When platinum incorporated on the tin sublattice in RuSn2 intermetallic (I4/mcm) (1/16 substitution) is calculated with optB88-vdW (remark: doubtful: it includes the strain energy of another functional's geometry), the ΔE_sub is 0.42 eV.

When the (10-10) facet of ZrRhGa intermetallic (P-62m) (d_slab = 6.2 Å) is calculated with hybrid DFT (HSE06), the WF is 3.80 eV.

We ran DFT (PBEsol) on the (1 0 1) facet of Mn8Co intermetallic (I4/mmm) (d_slab = 9.4 Å) (remark: doubtful) and found that its electron spin polarization in an energy window around EF is 0.99 % and its largest on-site spin moment is 2.754 Bohr magnetons.

We ran DFT (r2SCAN) on Ta2W2C3Si (C2/m) and found that its D(E) averaged from about 0.2 eV below to about 0.2 eV above EF is 0.375 states/eV per atom.